Within r2SCAN, Ba₂PrRuO₆ (Fm3̄m, No. 225) is found to have a Weiss constant θ without 4f-electron moments of -248 K.
Within r2SCAN, Sr₂GdCu₂GaO₇ (Ima2, No. 46) is found to have a shortest Ga–O bond length of 1.83 angstrom, a shortest Cu–O bond length of 1.93 angstrom, a shortest Gd–O bond length of 2.40 angstrom and a shortest Sr–O bond length of 2.46 angstrom.